Simulation summary

| Crystal | System | Theory | Remark | Result |
|---|---|---|---|---|
| clean TiN (100) facet | reaction Si(nPr)Cl3 → SiC3H7Cl2* + Cl* (Si(nPr)Cl3 = trichloro(propyl)silane), 10 Pa gas pressure, 1.16 nm² cell | transition-state theory on r²SCAN+rVV10 | this method missed its lab check on sticking probabilities; its electronic state is in doubt | log10 of the first-order pre-exponential factor for reaction of the adsorbed species in s⁻¹ at 250 °C 14.0; log k (base 10, k in s⁻¹) for the surface reaction from the adsorbed state at 250 °C 1.0; log10 of the back-reaction rate constant in s⁻¹ at 250 °C -6.7; log10 of the reactive uptake coefficient at 250 °C -0.5 |
| bare ruthenium(0001) | reaction CoCp2 → Co(C5H5)* + C5H5* (CoCp2 = bis(cyclopentadienyl)cobalt) at a full inhibitor layer of butanethiol (bound by BuSH → C4H9S* + ½ H2; 5.7 per nm²), less one molecule per cell,, 10 Pa gas pressure, 1.57 nm² cell | transition-state theory on r²SCAN+rVV10 | not checked against measurements; an upper limit; from a constrained structure, not a true saddle; the true top may be higher; with estimated vibrations | log10 of the first-order pre-exponential factor for reaction of the adsorbed species in s⁻¹ at 250 °C 11.3; log k (base 10, k in s⁻¹) for the surface reaction from the adsorbed state at 250 °C -1.4 |